Calculated properties

Compound & Symmetry & Functional & Remark & Electron effective mass m* [m₀] \\
\hline
ScLiBr₄ & P2/m & DFT-r2SCAN & doubtful & 1.36 \\
CuNaS & P4/nmm & DFT-r2SCAN & - & 0.19 \\